Computed values

SrIrAgGe (space group P4/nmm), 193Ir Mössbauer spectrum / DFT (r2SCAN) / Ir Mössbauer shift δ (w.r.t. Ir metal) -0.48 mm/s
Na3Li3Fe2F12 (space group Ia-3d) / r2SCAN+U / modulus of the lithium nuclear quadrupole coupling e²Qq/h 0.028 MHz / highest nuclear quadrupole resonance frequency of lithium 0.014 MHz / Fe-site Vzz -1.68 ×10²¹ V/m² / asymmetry parameter η of the Fe EFG tensor 0.00 / F-site Vzz 5.91 ×10²¹ V/m² / asymmetry parameter η of the F EFG tensor 0.13
Tl2CdBr8 (space group C2/m) / r2SCAN+rVV10 / ΔEf -0.66 eV/atom
Cs6AgAu2I3 (space group C2/m) / r2SCAN+rVV10 / electron occupation of the 5p subshell per cesium atom 6.0 / VBM-referenced center of mass of the occupied Cs 5p partial DOS -8.55 eV / electron occupation of the 4d subshell per silver atom 10 / VBM-referenced center of mass of the occupied Ag 4d partial DOS -2.73 eV / electron occupation of the 5d subshell per gold atom 10 / VBM-referenced center of mass of the occupied Au 5d partial DOS -2.26 eV